{"compound": "RbLuTe2", "space_group": "R-3m", "method": "DFT-PBEsol", "remark": "without LO-TO splitting", "top zone-centre optical mode [cm-1]": 144}
{"compound": "Hf2NbC3", "space_group": "P-3m1", "system": "+1.6% uniaxial strain along [0001], other dimensions held", "method": "DFT-PBEsol", "remark": "without LO-TO splitting", "top zone-centre optical mode [cm-1]": 631}
{"compound": "Sr4PbSe5", "space_group": "I4/m", "method": "MACE-MPA-0 (machine-learned potential)", "wavenumber of the lowest-lying optical phonon at the Brillouin zone centre (negative if imaginary) [cm-1]": 38.04}
{"compound": "isokite (CaMgPO4F)", "method": "TM", "cell volume per atom [Å³/atom]": 11.3}
{"compound": "TiAuGa", "space_group": "F-43m", "system": "on the lattice of HfAuGa", "method": "DFT-HSE06", "calculated direct band gap [eV]": 1.229}
{"compound": "Ti3GaN", "space_group": "P4/mbm", "method": "PET-OMat-S (machine-learned potential)", "cell volume per atom [Å³/atom]": 13.9}
{"compound": "N2Te3O", "space_group": "Cc", "method": "rVV10", "wavenumber of the lowest-lying optical phonon at the Brillouin zone centre (negative if imaginary) [cm-1]": 48.54}
{"compound": "Cu2CdSiS4", "space_group": "Pc", "method": "HSE12s", "electron effective mass [m₀]": 0.24}
{"compound": "AlW2C2", "space_group": "Immm", "method": "DFT-r2SCAN", "remark": "without LO-TO splitting", "top zone-centre optical mode [cm-1]": 701}
{"compound": "ZnHfO3", "space_group": "R3c", "method": "DFT-PBEsol", "cell volume per atom [Å³/atom]": 11.5}
{"compound": "Cd2ZnSe3", "space_group": "Cc", "method": "SevenNet-0 (machine-learned potential)", "formation enthalpy [eV/atom]": -0.66}
{"compound": "zinc-blende ZnSe", "space_group": "F-43m", "system": "-1.5% uniaxial strain along [111]", "method": "DFT-r2SCAN", "orientation-averaged phonon thermal conductivity at 300 K [W/m·K]": 20.63, "κ_L perpendicular to c at 300 K [W/m·K]": 20.23, "κ_L along the c axis at 300 K [W/m·K]": 21.41, "directionally averaged lattice thermal conductivity at 300 K without isotope scattering [W/m·K]": 21.88, "measured": "unstrained ZnSe (F-43m): thermal conductivity = 0.19 W/(cm K) (298 K), thermal conductivity = 18 W/(m K) (300 K, CVD material)"}
{"compound": "VCr", "space_group": "Pm-3m", "system": "on the lattice of VMo", "method": "DFT-PBEsol", "net spin moment [Bohr magnetons per atom]": 0.00}
{"compound": "Hf4C3N", "space_group": "Cmmm", "method": "DFT-r2SCAN", "EPC constant λ": 0.327, "mean free path of electrons at 300 K [nm]": 13.77}
{"compound": "PtLiAgSb", "space_group": "F-43m", "method": "DFT (LDA)", "remark": "doubtful: it includes the strain energy of another functional's geometry", "formation enthalpy [eV/atom]": -0.35}
{"compound": "MgZnC2N4", "space_group": "R-3m", "system": "1 + 1 superlattice", "method": "PET-OMAD-S (machine-learned potential)", "shear modulus (VRH average) [GPa]": 23.80, "E_VRH [GPa]": 66.64, "elastic stiffness constant C11 [GPa]": 148.5, "elastic stiffness constant C12 [GPa]": 60.73, "elastic stiffness constant C13 [GPa]": 73.11, "elastic stiffness constant C33 [GPa]": 378.1}
{"compound": "RbO2Cl", "space_group": "C2/c", "method": "DFT-HSE06", "remark": "doubtful", "electron effective mass [m₀]": 1.85}
{"compound": "ZrV5Au2", "space_group": "P-4m2", "method": "DFT-HSE06", "calculated E_g [eV]": 0.00}
{"compound": "CaLuLiS3", "space_group": "C2/m", "method": "r²SCAN+rVV10", "cell volume per atom [Å³/atom]": 20.2}
{"compound": "YTiP2", "space_group": "R-3m", "method": "PBEsol+DMFT", "largest long-lived d-shell local moment in the paramagnetic state [μB]": 0.172, "largest instantaneous d-shell moment m_inst [μB]": 1.566, "mass enhancement factor": 1.171}
{"compound": "SrYZn", "space_group": "I4/mmm", "method": "DFT-PBEsol", "formation enthalpy [eV/atom]": -0.09}
{"compound": "Sc2InN3", "space_group": "P-3m1", "method": "DFT-r2SCAN", "calculated direct band gap [eV]": 2.484}
{"compound": "zinc-blende GaSb", "space_group": "F-43m", "method": "rev-vdW-DF2", "cell volume per atom [Å³/atom]": 30.1}
{"compound": "Ti3Mo2Rh", "space_group": "P4/mmm", "method": "DFT-r2SCAN", "remark": "without LO-TO splitting", "top zone-centre optical mode [cm-1]": 303}